Task: estimate the WC result for intermetallic Y<sub>3</sub>NiIn<sub>5</sub> [P-62m].
Answer: density of states within about 0.2 eV of the Fermi level 0.356 states/eV per atom

Q: What does hybrid DFT (HSE06) give for intermetallic Ti<sub>2</sub>RuNiBi<sub>2</sub> [I-42d] (biaxial ε<sub>∥</sub> = -0.8%, (001) plane)?
A: The lattice constant a is 6.069 Å, the lattice constant c is 12.28 Å, the density is 9.893 g/cm³, the mean distance to the nearest neighbour is 2.587 Å, the shortest distance from Bi to its first shell of neighbours is 2.579 Å and the longest distance from Bi to its first shell of neighbours is 3.072 Å.

Q: What does r2SCAN+rVV10 give for CSe<sub>2</sub> [Pa-3]?
A: The electron effective mass is 1.75 m_e.

Q: What does SevenNet-l3i5 (machine-learned potential) give for the calcium silver germanide Ca<sub>4</sub>Ag<sub>3</sub>Ge [R-3m]?
A: The formation energy is -0.43 eV/atom.

Task: estimate the rSCAN result for a sheet of FeCoPI (remark: doubtful).
Answer: density of states within about 0.2 eV of the Fermi level 0.571 states/eV per atom

Q: What does r2SCAN+D3(BJ)-ATM give for the copper aluminum gallium oxide Cu<sub>2</sub>AlGaO<sub>4</sub> [R-3m]?
A: The formation energy is -1.90 eV/atom.

Task: estimate the DFT (LDA) result for intermetallic CrPt<sub>6</sub>Sn [P4/mmm] (with the lattice vectors of CrRh<sub>6</sub>Sn).
Answer: magnetic moment 0.34 μB/atom

Task: estimate the PET-OMAD-S (machine-learned potential) result for Ge<sub>3</sub>Sn<sub>3</sub>Se<sub>4</sub>Te<sub>2</sub> [C2/m].
Answer: lowest optical phonon at the zone centre (negative if imaginary) -112.1 cm⁻¹

Q: What does rev-vdW-DF2 give for AuLiH<sub>2</sub>S<sub>2</sub> [Pm]?
A: The formation energy is -0.37 eV/atom.

Task: estimate the DFT (r2SCAN) result for the titanium nitride Ti<sub>3</sub>N<sub>4</sub> [Pnma].
Answer: formation energy -1.59 eV/atom

Q: What does hybrid DFT (HSE06) give for the strontium lead zinc antimonide SrPbZnSb<sub>2</sub> [Cmc2<sub>1</sub>]?
A: The density of states within about 0.2 eV of the Fermi level is 0.038 states/eV per atom.

Q: What does DFT-PBEsol give for Al<sub>4</sub>GaAs<sub>2</sub>Sb<sub>3</sub> [I-4m2] (biaxial ε<sub>∥</sub> = -1.5%, (001) plane)?
A: The volume is 26.2 Å³/atom.